When I1 Ir1 Se1 [#216] is calculated with HSE06+D3, the calculated min. direct gap is 2.06 eV, the calculated density is 8.66 g/cm3 and the decomposition energy ΔE<sub>d</sub> (compound minus competing phases) is 70 meV atom⁻¹.
When H<sub>i</sub> in Cu2 I3 Li1 [#36] is calculated with the study of a defect (r2SCAN+rVV10, against HSE06's band edges), the mid-gap defect formation energy in the most favourable chemical-potential limit is 1.08 eV.
When La2ScMg [Fm-3m] is calculated with PBE, the calculated density is 4.65 g/cm3, the decomposition energy ΔE<sub>d</sub> (compound minus competing phases) is 62 meV atom⁻¹, the cohesive energy per atom is 3.52 eV atom⁻¹ and the density of states at the Fermi level is 1.20 per eV per atom.
We ran r2SCAN on ScNi2In [Fm-3m] and found that its calculated electronic band gap is 0.0 eV.
When Ni2 P2 Tm1 [#139] is calculated with r2SCAN, the heat of formation is -1.1 eV atom⁻¹.
When Cd4 K1 P3 [#166] is calculated with HSE06, the calculated min. direct gap is 0.62 eV.
We ran r2SCAN on SmNiBC [P4/nmm] and found that its calculated density is 7.59 g/cm3, its decomposition energy ΔE<sub>d</sub> (compound minus competing phases) is -18 meV atom⁻¹ and its density of states at the Fermi level is 0.19 per eV per atom.
We ran r2SCAN on gallium-doped Ge–5% Si alloy grown at 700 °C with a dopant concentration of 10^19.9 cm⁻³ (remark: an upper limit) and found that its log₁₀ of the concentration of compensating charges in cm⁻³ is 12.